Computed values

## Rh5Ir (space group P4/mmm)
HSE06 results
remark: doubtful: it includes the strain energy of another functional's geometry
formation energy from the elements: 0.0 eV per atom

## CrCo2 (space group P6_3/mmc)
PBEsol results
formation energy from the elements: 0.1 eV per atom